Compound	System	Method	Remark	NQCC C_Q for Ga-71 [MHz]	Quadrupole asymmetry parameter η
amorphous InGaZnO4 of low density (4.75 g/cm³)	Ga atom (bonded to 4 O; 3.72 Å from the defect) at interstitial H (charge -1; as a hydroxyl; nearest metals In at 2.7 Å, In at 2.8 Å, In at 2.8 Å, Ga at 2.8 Å and Ga at 2.9 Å)	r2SCAN	such values missed their lab check; a learned potential made the glass; it may ionize in a larger cell; metals trap two of the electrons, and in HSE06 such forms are almost never as stable as charge +1; includes a lasting rearrangement of the glass	15.8	0.89